Simulation summary

crystal & system & theory & remark & result \\
\hline
slab model of the orthorhombic Pca21 HfO2 (010) surface (free-standing, 6 cation layers) & 2 × 1 surface unit cell, both faces bare, polar direction [001] & one-shot HSE06 on r2SCAN+rVV10 orbitals and geometries & not checked against measurements; the k-mesh can miss a band edge & electron affinity (E_vac − bulk EC), higher-E_vac face 3.07 eV; electron affinity from the bulk CBM at the surface with the lower vacuum level 3.04 eV \\
slab model of the orthorhombic Pca21 ZrO2 (111) surface (free-standing, 5 cation layers) & polar c axis, 1 O replaced by N on the positive surface and 1 by F on the negative surface per 46 Å² cell & r2SCAN+rVV10 & not checked against measurements; the k-mesh can miss a band edge & electron affinity from the bulk CBM at the positive polar surface 2.46 eV; electron affinity (EA) based on the bulk conduction band edge, on the face with negative polarisation charge 2.77 eV \\
free-standing rutile (P42/mnm) TiO2(110) slab with 2 cation layers & pristine surface & r2SCAN+rVV10 & not checked against measurements; the k-mesh can miss a band edge & EA (bulk band edge, mean of both faces) 4.93 eV \\
slab model of the orthorhombic Pca21 Hf0.5Zr0.5O2 (101) surface (free-standing, 8 cation layers) & c-axis polarization, plane-by-plane Hf/Zr alternation, top and bottom each with 1 × (2 F in place of one O) per 37 Å² cell & r2SCAN+rVV10 & not checked against measurements; it may have no barrier to the lower form; only metastable; the k-mesh can miss a band edge & electron affinity from the bulk CBM at the positive polar surface 3.00 eV; electron affinity (EA) based on the bulk conduction band edge, on the face with negative polarisation charge 4.86 eV \\
free-standing θ-Al2O3(100) slab (C2/m) with 6 cation layers & indexed using lattice parameters 11.8, 2.9 and 5.6 Å, applied biaxial strain of -2%, nothing adsorbed & HSE06 on r2SCAN+rVV10 geometries & not checked against measurements; the k-mesh can miss a band edge & EA (bulk band edge, mean of both faces) 1.08 eV \\
c-CeO2(110) (fluorite, Fm-3m, free-standing slab, 5 cation layers) & pristine surface & one-shot HSE06 on r2SCAN+rVV10 orbitals and geometries & not checked against measurements; one-shot gaps come out too wide in this compound; the k-mesh can miss a band edge & EA (bulk band edge, mean of both faces) 1.57 eV \\
a free-standing (10-10) film of 6 cation layers cut from wurtzite (P63mc) ZnO & 2×1 cell, with 1 NH3 taken up on each face per 34 Å² cell & r2SCAN+rVV10 & not checked against measurements; sensitive to the arrangement of H; the k-mesh can miss a band edge & electron affinity (E_vac − bulk EC), higher-E_vac face 2.90 eV; electron affinity from the bulk CBM at the surface with the lower vacuum level 2.87 eV \\
a free-standing (11-20) film of 10 cation layers cut from wurtzite (P63mc) GaN & bare & one-shot HSE06 on r2SCAN+rVV10 orbitals and geometries & not checked against measurements; the k-mesh can miss a band edge & EA (bulk band edge, mean of both faces) 3.47 eV \\
free-standing (01-11) film of 8 cation layers cut from hexagonal (P-3m1) La2O3 & clean slab, indexed to a 3.9 × 3.9 × 6.1 Å bulk cell & one-shot HSE06 on r2SCAN+rVV10 orbitals and geometries & not checked against measurements; the k-mesh can miss a band edge & EA (bulk band edge, mean of both faces) 0.47 eV \\
isolated AlN(10-10) slab of 6 cation planes built from the P6_3mc wurtzite phase & after in-plane lattice relaxation, areas referred to the as-cut slab, bare surfaces & r2SCAN+rVV10 & not checked against measurements; the k-mesh can miss a band edge & EA (bulk band edge, mean of both faces) 1.36 eV \\